Rh<sub>2</sub>TlAs<sub>2</sub> (P4/nmm) was studied in DFT-r2SCAN, where its formation energy equals -0.23 eV/atom.

Within r2SCAN+rVV10, Y2Mg2Si2Te (P63/mmc) is found to have a formation energy of -0.85 eV/atom.

Within DFT-PBEsol, Ni2Cu7Be8Pb (P4/nmm) is found to have a formation energy of -0.16 eV/atom.

Within r2SCAN+rVV10, KNaZnSiSe<sub>4</sub> (P4/nbm) is found to have a formation energy of -0.98 eV/atom.

W<sub>2</sub>TeSe<sub>3</sub> (P6<sub>3</sub>/mmc) was studied in r2SCAN+rVV10, where its formation energy equals -0.46 eV/atom.

Within DFT (LDA), Hf<sub>16</sub>Ni<sub>31</sub>HgAl<sub>16</sub> (I-4m2) is found to have a formation energy of -0.64 eV/atom.

Within DFT-r2SCAN, Na<sub>8</sub>TiAs<sub>4</sub> (Fd-3m) is found to have a formation energy of -0.69 eV/atom.

Lu<sub>3</sub>Y<sub>3</sub>NiCuGe<sub>4</sub> (P2/c) was studied in DFT-r2SCAN, where its formation energy equals -0.75 eV/atom.

K2BiNbO6 (R-3) was studied in DFT-r2SCAN, where its formation energy equals -2.01 eV/atom.

Within BEEF-vdW, Zr<sub>8</sub>Co<sub>7</sub>Bi<sub>8</sub> (F-43m) is found to have a formation energy of -0.29 eV/atom.

PrAgTe<sub>2</sub> (P-42<sub>1</sub>m) was studied in r2SCAN+rVV10, where its formation energy equals -1.07 eV/atom.

Within DFT (LDA), Hf<sub>6</sub>Ta<sub>3</sub>Sn<sub>4</sub>C<sub>6</sub> (P-3m1) is found to have a formation energy of -0.78 eV/atom.

SrTa2N4 (Cmcm) was studied in r2SCAN+rVV10, where its formation energy equals -1.38 eV/atom.

Within vdW-DF-cx, Cu2TiTe4 (P-3m1) is found to have a formation energy of -0.31 eV/atom.

Within DFT-r2SCAN, Sc<sub>4</sub>VC<sub>4</sub>Br (R-3m) is found to have a formation energy of -0.78 eV/atom.

Within DFT-r2SCAN, Nb<sub>7</sub>As<sub>2</sub>S<sub>14</sub> (P2<sub>1</sub>) is found to have a formation energy of -1.07 eV/atom.